crystal	system	theory	remark	¹⁷O NMR quadrupolar coupling parameter C_Q [MHz]
reduced-density amorphous InGaZnO₄ (ρ = 4.75 g cm⁻³)	O atom (bonded to 1 In, 2 Ga and 1 Zn at 1.86 to 2.41 Å), undefected host, quenched structure no. 6	r2SCAN with semicore states	such values missed their lab check; a learned potential made the glass	2.80